compound & symmetry & theory & result \\
\hline
RbK2TiCl6 & P1 & r2SCAN+U+rVV10 shifted to the HSE06 gap & refractive index n at 68° from [010] (λ = 589 nm) 1.66; refractive index (589 nm, 26° from c) 1.67; refractive index n at 27° from [100] (λ = 589 nm) 1.68 \\
Tl3SbS3 & R3m & r2SCAN shifted to the HSE06 gap with spin–orbit coupling & ordinary refractive index at 589 nm 3.76; n (E ∥ c, λ = 589 nm) 3.58 \\
ScCrPoO6 & P-31c & r2SCAN shifted to the HSE06 gap & ordinary refractive index at 589 nm 4.46; n (E ∥ c, λ = 589 nm) 2.43 \\
C12H34N2Nd2O26P4 & P-1 & r2SCAN+rVV10 shifted to the HSE06 gap & refractive index n at 37° from [100] (λ = 589 nm) 1.56; refractive index (589 nm, 33° from c) 1.60; refractive index n at 47° from [010] (λ = 589 nm) 1.62 \\
C6H16N2O6P2Pb & C2/c & r2SCAN shifted to the HSE06 gap with spin–orbit coupling & index of refraction at 589 nm almost perpendicular to the ab-plane 1.71; refractive index n_b at 589 nm 1.74; refractive index n at 4° from [100] (λ = 589 nm) 1.75 \\
CsLiZnPo2 & I-4m2 & r2SCAN+rVV10 shifted to the HSE06 gap & ordinary refractive index at 589 nm 3.01; n (E ∥ c, λ = 589 nm) 2.91 \\
Cs2PdPoO6 & P-3m1 & r2SCAN shifted to the HSE06 gap & ordinary refractive index at 589 nm 1.95; n (E ∥ c, λ = 589 nm) 2.43 \\
K2Mg2BiSb & P4mm & r2SCAN+rVV10 shifted to the HSE06 gap & ordinary refractive index at 589 nm 3.42; n (E ∥ c, λ = 589 nm) 3.38 \\
Li2YPuO6 & R-3 & r2SCAN shifted to the HSE06 gap & ordinary refractive index at 589 nm 2.30; n (E ∥ c, λ = 589 nm) 2.25 \\
C9H9ClN2O2 & P-1 & r2SCAN+rVV10 shifted to the HSE06 gap & refractive index n at 16° from [100] (λ = 589 nm) 1.57; refractive index n at 4° from [010] (λ = 589 nm) 1.97; refractive index (589 nm, 24° from c) 2.37 \\
Tl4CeSe4 & C2/m & r2SCAN+rVV10 shifted to the HSE06 gap & index of refraction at 589 nm almost perpendicular to the ab-plane 3.60; refractive index n_b at 589 nm 3.69; refractive index n at 4° from [100] (λ = 589 nm) 3.87 \\
FrTl4Cl5 & Immm & r2SCAN+rVV10 shifted to the HSE06 gap & real part of the refractive index for E ∥ a at 589 nm 2.05; refractive index n_b at 589 nm 2.03; n (E ∥ c, λ = 589 nm) 2.04 \\
Rb2TeCl2F4 & I4/mmm & r2SCAN+rVV10 shifted to the HSE06 gap & ordinary refractive index at 589 nm 1.58; n (E ∥ c, λ = 589 nm) 1.99 \\
TbHoO2(OH)2 & Pm & r2SCAN shifted to the HSE06 gap & refractive index at 589 nm normal to the ab plane 1.83; refractive index n_b at 589 nm 1.88; real part of the refractive index for E ∥ a at 589 nm 1.88 \\
Ba3Ga2(HPO3)6 & R-3 & r2SCAN shifted to the HSE06 gap & ordinary refractive index at 589 nm 1.67; n (E ∥ c, λ = 589 nm) 1.66 \\
Cs2TlSb2Cl9 & P-3m1 & r2SCAN+rVV10 shifted to the HSE06 gap & ordinary refractive index at 589 nm 2.21; n (E ∥ c, λ = 589 nm) 2.19 \\
RuBiSb & P21/c & r2SCAN shifted to the HSE06 gap & real part of the refractive index for E ∥ a at 589 nm 4.73; refractive index n_b at 589 nm 5.20; refractive index at 589 nm normal to the ab plane 5.58 \\
C10H9NO6 & P-1 & r2SCAN+rVV10 shifted to the HSE06 gap & refractive index n at 32° from [100] (λ = 589 nm) 1.49; n(589 nm, E nearly ⊥ ac) 1.91; refractive index (589 nm, 27° from c) 1.97 \\
MgCdCo2F8 & Cmmm & r2SCAN+U shifted to the HSE06 gap & real part of the refractive index for E ∥ a at 589 nm 1.51; refractive index n_b at 589 nm 1.51; n (E ∥ c, λ = 589 nm) 1.54 \\
CsGaTe2 & C2/c & r2SCAN+rVV10 shifted to the HSE06 gap & refractive index at 589 nm normal to the ab plane 2.57; refractive index n_b at 589 nm 2.72; real part of the refractive index for E ∥ a at 589 nm 2.72 \\
C7H17NO7S & P-1 & r2SCAN+rVV10 shifted to the HSE06 gap & refractive index n at 30° from [100] (λ = 589 nm) 1.59; refractive index n at 24° from [010] (λ = 589 nm) 1.60; refractive index (589 nm, 8° from c) 1.61 \\
RbCeTa2O7 & P4/mmm & r2SCAN+U shifted to the HSE06 gap & ordinary refractive index at 589 nm 1.94; n (E ∥ c, λ = 589 nm) 1.99 \\
CsTlHgCl6 & P312 & r2SCAN+rVV10 shifted to the HSE06 gap & ordinary refractive index at 589 nm 1.83; n (E ∥ c, λ = 589 nm) 1.82 \\
CuCo2(PO4)2 & P-1 & r2SCAN+U shifted to the HSE06 gap & refractive index (589 nm, 18° from c) 1.71; refractive index n at 23° from [010] (λ = 589 nm) 1.81; refractive index n at 40° from [100] (λ = 589 nm) 1.87 \\